Calculated properties

VZrN2Cl (F222) was studied in SevenNet-l3i5 (machine-learned potential), where its volume equals 15.2 Å^3/atom.

Within PET-OMat-S (machine-learned potential), Fe3PtNi8 (Pmmm) is found to have a bulk modulus K of 163 GPa.

Within PET-OMat-S (machine-learned potential), AlGaZnO4 (R3m) is found to have a volume of 10.7 Å^3/atom.

Within r2SCAN, Mn2InGaO5 (P63/mmc) is found to have a net magnetization of 0.00 Bohr magnetons per atom.

Pb3ZrTi2O9 (P4mm) was studied in PBE, where its bulk modulus K equals 59 GPa.

PdSe (palladium(II) selenide) (Fm-3m) was studied in SCAN, where its density of states within about 0.2 eV of the Fermi energy equals 0.557 states/eV per atom and its avg. Fermi velocity v_F equals 9.633 10⁵ m/s.

ordered Hf0.75Ti0.25C (Pmmm) ((001) plane strained biaxially by +2%, remaining dimensions unchanged) was studied in PET-OMAD-S (machine-learned potential), where its elastic strain energy equals 16.37 meV atom⁻¹ and its mean in-plane stress (negative in compression) equals 10.62 GPa.

Within PET-MAD-S 1.6 (machine-learned potential), InGa2N3 (P63mc) ((0001) in-plane biaxial strain of -1%) is found to have a volume of 12.5 Å^3/atom.